First-principles data

ScGe₂SbSe₄S (space group Cm) by DFT-LDA -> harmonic mean of the directional hole effective masses 0.181 m_e
SiSn (space group P-6m2), at 1.5 GPa by SCAN0 (remark: doubtful: the cell may not be fully relaxed) -> volume 26 Å³/atom
Al₆BSb₇ (space group R3m) by DFT (PBEsol) -> volume 28 Å³/atom
MoRu₂Si (space group P4/mmm) by DFT (PBEsol) -> elastic constant C13 230.7 GPa, elastic constant C33 425.4 GPa, elastic constant C44 164.3 GPa, Poisson's ratio from the Hill-averaged bulk and shear moduli 0.285, longitudinal sound speed in the polycrystalline material 6.977 km s⁻¹, S-wave velocity of the polycrystalline material 3.822 km s⁻¹